| formula | case | functional | remark | energy at the Si site in the second atomic layer of Y$_{3}$Si$_{5}$ relative to the main interface site [eV] | site energy when replacing silicon in the interior of Y$_{3}$Si$_{5}$, with the main interface site taken as zero [eV] |
|---|---|---|---|---|---|
| antimony replacing silicon at the interface between Y$_{3}$Si$_{5}$(0001) and Si(111) | areal density 1.3 × 10¹⁴ cm⁻² | DFT-r2SCAN | a lone dopant may differ; an idealized interface; this method failed its lab check | 0.10 | -0.54 |